{"formula": "Au₄SiP", "sg": "No. 166", "xc": "HSE06", "K0 [GPa]": 120}
{"formula": "MgCa4O5", "sg": "I4/m", "xc": "HSE06", "calculated electronic band gap [eV]": 5.69}
{"formula": "Ge3SiO8", "sg": "Immm", "xc": "B3LYP+SOC", "calculated electronic band gap [eV]": 4.71}
{"formula": "BeCd₂ZnS₄", "sg": "No. 160", "case": "[112̄0] axis strained uniaxially by -1.2%", "xc": "PBEsol", "εs": 9.6}
{"formula": "TiCuCoAl", "sg": "F-43m", "xc": "WC", "calculated electronic band gap [eV]": 0.00}
{"formula": "Rb₂CaMgSb₂", "sg": "No. 115", "xc": "r2SCAN+D3(BJ)", "remark": "doubtful", "hole eff. mass (directional harmonic avg.) [m0]": 0.881}
{"formula": "Mg₂HgZnTe₄", "sg": "No. 156", "xc": "PBEsol+D3(BJ)", "hole eff. mass (directional harmonic avg.) [m0]": 0.194}
{"formula": "NiC₂N₂S₂", "sg": "No. 12", "xc": "optB88-vdW", "ΔHf [eV/atom]": 0.08, "expt.": "formation enthalpy 22.8 kcal/mol (298 K)"}
{"formula": "Cu₂ZnSiS₂Te₂", "sg": "No. 5", "xc": "PET-OMat-S (machine-learned potential)", "ΔHf [eV/atom]": -0.33}
{"formula": "Ga₃BNAs₃", "sg": "No. 8", "xc": "MACE-MPA-0 (machine-learned potential)", "remark": "without LO-TO splitting", "top zone-centre optical mode [cm⁻¹]": 605}
{"formula": "Zr₂TaIr", "sg": "No. 131", "case": "lattice parameters set to Ti₂TaIr values", "xc": "HSE06", "DOS near EF (about ±0.2 eV) [states/eV per atom]": 0.630}
{"formula": "Sn₂Ge₇Si₃", "sg": "No. 156", "xc": "LDA", "atomic volume [Å^3/atom]": 23.3}